According to r2SCAN, the Σ7 (321)[-111] symmetric tilt grain boundary in fcc Al (pulled along its normal at 0 K with the lateral lattice held, 52-site bicrystal 4.9 Å across at its narrowest with boundaries 14 Å apart, 450 eV cutoff, strain counted from the clean bicrystal's length) has a distance between the Al-Al neighbours that the load stretches most (at 0% strain) of 2.94 Å and a r_void (largest void, to the closest nucleus) at 0% applied strain of 2.2 Å.